{"compound": "structurally distorted (100)-oriented cubic TaN with a bare surface", "system": "C atom (bonded to 3 H and N; one of 4 alike) of intact adsorbed W(NtBu)2(NMe2)2, coverage 0.65 per nm²", "method": "RPBE ΔSCF on r²SCAN+rVV10 geometries", "remark": "not checked against measurements; the thin slab distorts; the surface is metastable, as it has a lower form; the slab is probably too thin, so it may be 0.4 eV off; at best metastable, as a reacted form is lower; a bond of the surface opens", "core-level C 1s binding-energy shift (relative to C bonded to 3 H and N in gaseous W(NtBu)2(NMe2)2, after adding the adsorbate-free surface's work function) [eV]": -1.63}
{"compound": "low quartz (SiO2)", "system": "nearest-neighbor As_Si–C_O pair, net spin 2 μB at charge +3 and 1 μB at charge +2, in a metastable form at charge +2", "method": "DD-r²SCAN", "remark": "it has rearranged away from the named sites; one charge is never the lowest (negative U); the same atoms are lower as another defect; the spin is unsure; the pair isn't bound at some charges; an unsure charge correction; such values missed their lab check", "vertical luminescence energy for conduction-band electron capture, initial defect charge +3 [eV]": 6.11, "optical ionization energy (vertical) for electron detrapping from charge +2 [eV]": 9.48, "vertical emission energy for radiative hole capture at charge state +2 [eV]": 1.10, "vertical photoionization energy for hole emission from charge state +3 [eV]": 4.47}
{"compound": "the reaction Zr(CH3O)(CH3)* → Zr(CH3O)* + CH3* on Si-terminated ZrSi2(021) (axes c < a < b)", "method": "rev-vdW-DF2", "remark": "this method puts whole depositions too far uphill", "ΔE_r (each adsorbed species calculated separately) [eV]": -0.77}
{"compound": "bare β-Si3N4 (0001) surface", "system": "surface N atom (bonded to 2 Si, and to Si of the adsorbate; 0.1 Å below the adsorbate-free surface's top heavy atom) beside reacted SiMe2(NMe2)2 (split into C6H17N2Si (on N and Si) and H (on N)), coverage 0.67 per nm²", "method": "r²SCAN on r²SCAN+rVV10 geometries", "remark": "the surface is metastable, as it has a lower form; other products may be lower", "ground-state QTAIM charge of N [e]": -2.25, "net Bader charge of the core-ionized nitrogen atom, core-hole charge included [e]": -1.69}